First-principles data

Calculations on Pb3NSb (Pm-3m) with r2SCAN meta-GGA yield a softest optical mode frequency at q = 0 (negative if unstable) of -248.3 cm⁻¹.

With DFT (PBE), we obtain for wurtzite cadmium telluride (remark: doubtful) a low-frequency dielectric constant of 12.0. As measured, CdTe (zincblende, F-43m) has a static permittivity of 10.2 (300 K).

With DFT (PBEsol), we obtain for a 2D sheet of GeSb2SeTe3 (+1% in-plane biaxial strain) a mean nearest-neighbour distance of 2.908 Å, a thickness excluding van der Waals radii of 10.75 Å, a minimum first-shell coordination distance d_min of Sb of 2.971 Å and a longest Sb bond length in the first coordination shell of 3.145 Å.

Calculations on VZrN2Cl (F222) with PBEsol+U (remark: doubtful) yield a DOS near EF (about ±0.4 eV) of 0.158 states/eV per atom.

Calculations on Sn4C3Ge (P-43m) with DFT-LDA (remark: without LO-TO splitting) yield a top zone-centre optical mode of 539 cm⁻¹.

Calculations on cubic SrZrO3 (Pm-3m) (at 3 GPa) with DFT (PBEsol) yield a calculated band-gap energy of 3.32 eV.

Calculations on Pb2Ti4O9F2 (C2/m) (+3.38% shear strain between [010] and [100]) with PET-OMAD-S (machine-learned potential) yield a strain energy per atom of 2.348 meV atom⁻¹ and a shear stress of 1.810 GPa.

With PBE0@PBE, we obtain for ZrOTe (F-43m) a calculated band-gap energy of 2.54 eV.

Calculations on RhAg3Sn4 (P2/m) with DFT (PBEsol) yield a density of 8.776 g/cc, a mean nearest-neighbour distance of 2.722 Å, an a-axis length of 5.558 Å, a lattice parameter b of 4.190 Å, a length of lattice vector c of 7.324 Å and a cell angle beta (conventional cell) of 90.59 °.

With PET-OMat-S (machine-learned potential), we obtain for Ga3AlAs4 (P-4m2) (remark: without LO-TO splitting) a top zone-centre optical mode of 366 cm⁻¹.

With GFN1-xTB (tight binding), we obtain for Nb4Se3 (R-3m) (remark: without LO-TO splitting) a top zone-centre optical mode of 282 cm⁻¹.

Calculations on β-AlNi with LDA+SOC yield a calculated band-gap energy of 0.00 eV. When AlNi (Pm-3m) is measured, the band gap is 0 eV (CsCl structure, metallic, no gap).